crystal  symmetry  system  theory  remark  result
ZnGaInO<sub>4</sub>  P2/m, No. 10  complex formed by an Al substitutional on Zn and an O self-interstitial (Al<sub>Zn</sub>–O<sub>i</sub>), cation-ordered cell, minimum-energy defect configuration for every charge state  HSE06  not checked against measurements  transition level above the valence band top at a hydrostatic volume change of -1.5% (+1/-1) 1.969 eV; transition level above the valence band top at a hydrostatic volume change of +1.5% (+1/-1) 2.041 eV; transition level above the valence band top at -2% biaxial strain in the (001) plane (+1/-1) 2.281 eV; transition level above the valence band top at +2% biaxial strain in the (001) plane (+1/-1) 1.719 eV; transition level above the valence band top at -1% strain under uniaxial stress along [100] (+1/-1) 2.061 eV
α-cristobalite SiO2(101) with 4.9 single silanols per nm²  -  reaction O-Hf(NEtMe)3* + NH3 → O-Hf(NH2)(NEtMe)2* + HNEtMe (co-reactant's ligand exchange; following O-H* + Hf(NEtMe)4 → O-Hf(NEtMe)3* + HNEtMe; the grafted Hf is bonded to one O and one OH of the surface), 1.63 nm² cell  r²SCAN+rVV10  not checked against measurements; includes a rearrangement after desorption; other bonds change too  desorption energy of the gaseous product -1.10 eV